Computed values

## LiPrSn2 in Cmcm
r2SCAN results
Li–Sn nearest-neighbor distance: 2.52 Å
Pr–Sn nearest-neighbor distance: 3.42 Å

## CaAcPH₂ in Cmcm, #63
r2SCAN results
Ca–H nearest-neighbor distance: 2.28 Å
Ac–H nearest-neighbor distance: 2.56 Å
Ca–P nearest-neighbor distance: 2.91 Å

## Zn(NO₃)₂·2H₂O in P2₁/c, #14
r2SCAN+rVV10 results
H–O nearest-neighbor distance: 0.97 Å
N–O nearest-neighbor distance: 1.22 Å
Zn–O nearest-neighbor distance: 2.02 Å

## LiBiIn₂Cl₆ in P2₁/c, #14
r2SCAN+rVV10 results
Li–Cl nearest-neighbor distance: 2.55 Å
Bi–Cl nearest-neighbor distance: 2.71 Å
In–Cl nearest-neighbor distance: 3.15 Å